Computed values

Calculations on the band of the bend of CH bonded to two C and Ru (mixed with the C-C stretch of CH bonded to two C and Ru; the 4th highest in wavenumber of 6 such; 2 modes per cell) at the reacting site before the step O-Ru(C5H5)(CO)2* + H2O → O-Ru(OH)(CO)2* + CpH (earlier: RuCpEt(CO)2 binds at O-H and loses Et as C2H6) on (101) surface of α-cristobalite SiO2 with 4.9 Q³ silanols/nm² (1.6 nm² surface cell) with r2SCAN+rVV10 (remark: such values missed their lab check in r2SCAN+rVV10) yield an intensity-weighted mean harmonic frequency of 1029 cm-1 and a harmonic band position after H → D exchange of 787 cm-1.